Computed values

compound & symmetry & case & functional & average distance between the defect N atom and 2 neighboring Al atoms [angstrom] & total spin magnetic moment [μB] \\
\hline
alpha-Al$_2$O$_3$ & R$\bar{3}$c & Zr incorporated on the Al sublattice paired with N incorporated on the O sublattice, q = 0, point group C1 & r²SCAN & 1.861 & 0 \\